DFT results

Cu₃SbS₄ [Pmn2₁], Sn on the Cu site (SnCu) (site 2 of 2), sublattice concentration 1/12 by SOGGA (remark: doubtful: it includes the strain energy of another functional's geometry) => energy of substitution 0.43 eV
Rh₂PtAl₄ [C2/m] by DFT-LDA => computed energy gap 0.00 eV
Hf₂ZrTiSe₈ [P3m1], neutral Se-site vacancy (VSe) (site 8 of 8), 36-atom supercell, referenced to the pure elements by r²SCAN+D3(BJ) => ΔEf 3.52 eV
In₇GaSe₆S₂ [Pm], neutral In-site vacancy (VIn) (site 4 of 7), 32-atom supercell, referenced to the pure elements by r²SCAN (remark: doubtful: it includes the strain energy of another functional's geometry) => ΔEf 2.62 eV
NaLi4NBr2 [R-3m] by GGA-PBEsol => average volume per atom 16.3 Å³ per atom
IrCuAl₂ [Cmme] by r²SCAN+rVV10 => near-Fermi-level density of states (DOS, window half-width ≈ 0.4 eV) 0.081 states/eV per atom
GeSbTe3, sheet by r²SCAN => length of lattice vector a 4.135 Å, cell length b 7.064 Å, thickness between the outermost atoms 7.290 Å
Zr₈Au [I4/mmm] by GGA-PBEsol => ΔEf -0.11 eV atom⁻¹
PdAg4Zn5 [P4/mmm], (101) surface, 6.0 Å film by r²SCAN => mean NN distance 2.620 Å, slab thickness between the outermost nuclei 5.599 Å, shortest interatomic contact 2.489 Å
La₂Ti₂SiO₉ [C2/m], Hf on the La site (HfLa) (19-fold site), sublattice concentration 1/4 by DD-r²SCANH => computed energy separation between the highest filled and lowest empty states 0.000 eV
BaSrW2O8 [I-4] by HSE => computed energy gap 5.64 eV
Hf₄Te₃Se [C2] by mBEEF => average volume per atom 21.7 Å³ per atom